Calculated properties

Task: estimate the rev-vdW-DF2 result for the band of the Hf-O stretch of O bonded to Hf and Mg (mixed with the Mg-O stretch of O bonded to Hf and Mg; one mode per cell) at the reacting site after the step Mg-O-H* + HfCl4 → Mg-O-HfCl3* + HCl (earlier: MgCp2 binds at O-H and loses Cp as CpH, then H2O replaces the grafted group's Cp with OH, releasing CpH) on α-cristobalite SiO2(101) with 4.9 single silanols per nm² (1.6 nm² cell) (remark: not checked against measurements; the product may have lower forms).
Answer: infrared intensity I_⊥ (per cell, field perpendicular to the surface plane) 280 km/mol